First-principles data

Calculations on Al1 Hf1 (Cmcm) (0.2 at% Al above stoichiometry) with r2SCAN + transition-state theory with r2SCAN vibrations (remark: this method missed its lab check on diffusion in compounds; a lower path may exist) yield a Arrhenius activation energy at 300 °C of the net-transport (not tracer) diffusivity of whole formula units (along c) of 4.02 eV, a log10 of the net-transport (not tracer) diffusivity of whole formula units in cm²/s at 100 °C (along c) of -56.8, a log10 of the net-transport (not tracer) diffusivity of whole formula units in cm²/s at 300 °C (along c) of -38.1, a log10 of the net-transport (not tracer) diffusivity of whole formula units in cm²/s at 400 °C (along c) of -32.8, a prefactor of the net-transport (not tracer) diffusivity of whole formula units (along c) of 0.002 cm²/s and an activation volume of the net-transport (not tracer) diffusivity of whole formula units (along c) of 1.03 atomic volumes.
With B2GP-PLYP-D3(BJ)//ωB97X-D3(BJ), we obtain for the gas-phase ion-pair formation e⁻ + Rh(acac)(C4H6) → Rh(acac)⁻ + 1,3-C4H6⁺ + e⁻ (acac: acetylacetonato, ligand: butadiene) (remark: not checked against measurements; a ground state's spin is unsure) a thermochemical threshold energy at 0 K of 11.82 eV.
With r2SCAN+rVV10, we obtain for WF₆/NH-terminated TiN(111), NH filling the next N layer (molecular adsorption, coverage 1.08 nm⁻²) (remark: an idealized termination) a shortest nonbonded distance from adsorbate W to surface H of 3.22 Å and a largest change in W-F bond length on adsorption of 0.067 Å.
With r2SCAN-D4//ωB97X-D3(BJ), we obtain for dissociative electron attachment to gas-phase MnH(CO)₄ yielding Mn(CO)₄⁻ + H (remark: not checked against measurements; the double hybrid and the other functionals disagree) a thermochemical threshold energy at 0 K of 0.19 eV.
Calculations on the elementary step SiHI₂* + * → SiHI* + I* on Mo₃Si(110) with Si termination with r2SCAN+rVV10//rev-vdW-DF2 (remark: the same calculation in rev-vdW-DF2 missed its lab check) yield an activation barrier from the adsorbed reactant of 0.22 eV.
Calculations on an O atom (bonded to 1 In, 1 Ga and 1 Zn; 1.58 Å from the defect) at interstitial H (charge +1; as a hydroxyl; nearest metals In at 2.5 Å, Zn at 2.5 Å, In at 2.7 Å, In at 2.7 Å and Zn at 2.7 Å) in amorphous InGaZnO_x (In/Ga/Zn molar ratio 1/1/2) with LAK on r2SCAN geometries (remark: such values missed their lab check; a learned potential made the glass) yield a quadrupole coupling C_Q of ¹⁷O of -3.12 MHz.
Calculations on Mn in solid solution in tantalum (Im3̄m) with RPBE on r2SCAN geometries (remark: the same calculation in r2SCAN missed its lab check; this route is in doubt) yield an equilibrium activation energy of diffusion as an interstitial, from its most stable site of 3.11 eV.
Calculations on an In atom (neighbours O at 2.02, 2.16, 2.19, 2.21 and 2.25 Å; nearest metal Ga at 2.96 Å; 2.54 Å from the defect) at an O vacancy (charge +2; the missing O was bonded to 3 In and 1 Ga; nearest metals In at 2.1 Å, In at 2.5 Å, In at 2.5 Å, Ga at 2.8 Å and Ga at 3.7 Å) in amorphous InGaZnO_x (In/Ga/Zn molar ratio 3/2/1) with DFT-r2SCAN (remark: not checked against measurements; a learned potential made the glass; without the cell's charged background, about 0.2 eV higher per unit of positive charge; with the core hole its sign may differ) yield an initial-state In 1s binding-energy shift (relative to its element's mean in the defect-free film) of 0.21 eV and an initial-state In 1s binding-energy shift (relative to the same atom without the defect) of 0.19 eV.
Calculations on the gas-phase dissociative electron attachment e⁻ + Sb(iPr)Cl2 → SbCl2⁻ + iPr with ωB97M-V//ωB97X-D3(BJ) (remark: not checked against measurements; a ground state's spin is unsure) yield a thermochemical threshold energy at 0 K of 0.39 eV.
Calculations on the recoil ejection of Br from the surface of (2×1)-reconstructed Si(100) surface with one H per dimer atom, of which 0.8 per nm² are then replaced with Br (PKA: outermost Br with 1 Br–Si bond to the surface, E_PKA = 4.922 eV, direction: outward normal, cell: 1.18 nm², temperature: 0 K, one trajectory) with r2SCAN molecular dynamics yield a magnetic moment within the Br's atomic spheres (at 16.19 fs) of 0.00 μB, a magnetic moment within the Br's atomic spheres (at 33.79 fs) of 0.00 μB, a magnetic moment within the Br's atomic spheres (at 53.59 fs) of 0.00 μB, a magnetic moment within the Br's atomic spheres (at 77.79 fs) of 0.00 μB and a magnetic moment within the Br's atomic spheres (at 110.79 fs) of 0.41 μB.
With r2SCAN+rVV10, we obtain for one Ar atom in amorphous AlN network (bottleneck of one cell, ring atoms: 6 Al and 6 N, center to nearest atom of unperturbed glass: 1.91 Å, shortest contact: 2.25 Å for Ar–Al) (remark: not checked against measurements; a learned potential made the glass; bonds of the glass change; a lower path may be missing) a barrier to permeation (highest point of the easiest path through the glass, relative to the free gas) of 7.13 eV and a zero-point correction to the barrier to permeation of 0.04 eV.
Calculations on dissociative electron attachment to gas-phase SiCl₂BrI yielding SiCl₂Br⁻ + I with B2GP-PLYP-D3(BJ)//ωB97X-D3(BJ) (remark: not checked against measurements) yield a thermochemical threshold energy at 0 K of 0.11 eV.
With transition-state theory on ωB97M-V//r2SCAN+rVV10, we obtain for acetone adsorbed on methylated a-SiO₂ (SiOCH model) with 2.8 Si-CH₃ and 1.4 OH per nm² (supercell area of 1.45 nm²) (remark: not checked against measurements; one patch of a glass that a learned potential made; the slab may have a lower form) a Arrhenius activation energy of molecular desorption (250 °C) of 0.73 eV, a log10 of the rate constant of molecular desorption in s⁻¹ (150 °C) of 8.1, a log10 of the rate constant of molecular desorption in s⁻¹ (250 °C) of 9.8, a log10 of the rate constant of molecular desorption in s⁻¹ (350 °C) of 10.9 and a log10 of the rate constant of molecular desorption in s⁻¹ (450 °C) of 11.7.
With PBEsol + dilute-defect thermodynamics with r2SCAN vibrations, we obtain for a Ca-on-Al antisite in Al4 Ca1 (I4/mmm) (Wyckoff multiplicity 4, site symmetry -4m2) (remark: not checked against measurements) a log10 of the equilibrium concentration per lattice site at 400 °C (stoichiometric crystal) of -17.8, a log10 of the equilibrium concentration per lattice site at 400 °C (0.2 at.% excess Al) of -20.0 and a log10 of the equilibrium concentration per lattice site at 400 °C (0.2 at.% excess Ca) of -7.0.
With RPBE on rescaled r2SCAN geometries, we obtain for one N atom captured by the Si monovacancy in titanium disilicide (Fddd) (N coordination: 1 Si + 3 Ti, incl. E_f of the Si vacancy, μ_N from N₂(g), μ_Si from elemental Si) (remark: not checked against measurements) a solution energy (without zero-point energy) of 2.29 eV and a solution energy (with zero-point energy from r2SCAN) of 2.30 eV.
Calculations on AlN with dual cation substitution by Mg (4.17%) and Ti (4.17%) in the layered-hexagonal (h-BN-type) phase, layers held planar (zero external stress, random alloy modelled by one Al₄₄Mg₂Ti₂N₄₈ SQS) with r2SCAN+rVV10 yield a mean Bader charge of Al of 2.53 e, a mean Bader charge of Mg of 1.71 e, a mean Bader charge of Ti of 2.07 e and a mean Bader charge of N of -2.47 e.